Computed values

Within MACE-MPA-0 (machine-learned potential), Ba5S4Te [Immm] is found to have a bulk modulus of 41 GPa.
Within PBEsol, ordered Ta$_{0.625}$Nb$_{0.375}$ [P4/mmm] is found to have a bulk modulus of 198 GPa.
Br4 Cs2 Mg1 [I4/mmm] was studied in LDA, where its bulk modulus equals 23 GPa.
Within r²SCAN, Au1 Cu2 La4 Ru1 [Pmm2] is found to have a bulk modulus of 60 GPa.
Within PET-MAD-S 1.6 (machine-learned potential), Ba1 P1 Sc1 [P4/nmm] is found to have a bulk modulus of 26 GPa.
Mg3 Y1 Zn3 [P6$_{3}$/m] was studied in PBEsol, where its bulk modulus equals 53 GPa.
Ta1 W2 [P6$_{3}$/mmc] was studied in PBEsol, where its bulk modulus equals 269 GPa.
Within PET-OMat-S (machine-learned potential), Fe3Al [Immm] is found to have a bulk modulus of 130 GPa. Measurements on Fe3Al (Fm-3m) find a bulk modulus of 136 GPa (298 K, isothermal).